* indium on the silicon site near the interface of a-SiO2 on a-InGaZnO4, 2.1 Å from interface 2 in a-SiO2, coordinated by 4 O: HISS (remark: one site in one model; shallow levels aren't counted; includes a wider rearrangement of the stack) stable charge state q at EF = EV (amorphous InGaZnO4) 1 e, q at EF = E_CBM of amorphous InGaZnO4 -1 e